Calculated properties

| Crystal | Symmetry | Case | Method | Electron effective mass [mₑ] |
|---|---|---|---|---|
| Bi2Sb2Se3STe2 | R3m | - | PBEsol+D3(BJ) | 0.14 |
| monoclinic Rb₄Si₂GeCS₂ | Cm, No. 8 | +2.4% uniaxial strain parallel to [100] | GLLB-SC | 0.84 |
| TiSn3S8 | R-3m | - | PBEsol+SOC | 0.63 |
| HfSi2O6 | C2 | on the lattice of GeSi2O6 | r²SCAN | 0.52 |
| rhombohedral CuNaI₂ | R3̄m, No. 166 | - | PBEsol | 0.39 |
| cubic perovskite AlYO₃ | - | - | WC | 0.46 |
| monoclinic Hf₂N₂O | Cm, No. 8 | shear strain of +2.25% between the [010] and [100] directions | PBEsol | 1.18 |
| rhombohedral SnCdF₄ | R3̄m, No. 166 | - | GLLB-SC | 0.61 |